Computed values

Mn-Cu-Ga compound MnCuGa (P6₃/mmc, #194), (11-24) face / DFT-r2SCAN / work function 4.32 eV
ω-Zr, no spin / DFT-r2SCAN / energy of formation 0.00 eV per atom
cobalt aluminum silicide CoAlSi (Pnma, #62) / DFT-r2SCAN / bulk modulus 150 GPa
MgGeF6 (R-3) / the RPA on the volume (on r2SCAN's orbitals) / volume by the RPA 11.83 Å³ per atom
InAsTe3 (P21/m), orbitals: As In Te / the single-layer tool (HSE06, on r2SCAN+rVV10's structure) / band gap of a free layer in HSE06 0.36 eV
GaPSe2S2 (P222) / optB86b-vdW / volume 26.5 Å³ per atom
Zr6C3O2 (C2/m) / DFT-r2SCAN / net moment 0.00 μB per atom
NiGeTeO₆ (P-31c, #163) / r2SCAN+U / net moment 0.00 μB per atom
strontium gadolinium copper oxide Sr₂GdCu₃O₇ (Pmmm, #47) / r2SCAN+U / volume 12.7 Å³ per atom
cerium copper silicide CeCuSi (P6₃/mmc, #194) / DFT-r2SCAN / density 6.26 g/cm³ / energy above competing phases -50 meV/atom / cohesive energy 4.81 eV/atom / states at Fermi level 0.60 per eV per atom
BiSb₃S₆ (P2₁/m, #11) / r2SCAN+rVV10 / energy of formation -0.33 eV per atom
wakefieldite (YVO₄) / derived from the RPA on formation and cohesion (on r2SCAN's orbitals) / formation energy per O atom by the RPA -4.76 eV